Computed values

r2SCAN run on rhenium [P63/mmc], neutral V_{Re} (remark: not checked against measurements) finished: defect formation energy, ΔE_f = 3.25 eV
RPBE//rev-vdW-DF2 run on Ni(cyclo[C(CHCH3)CHCHCHCH])(EtCp) adsorbed on Al/Ni-terminated NiAl(110) (remark: the same calculation in rev-vdW-DF2 missed its lab check) finished: formation energy relative to Ni(s), CH4(g) and H2(g) = 18.39 eV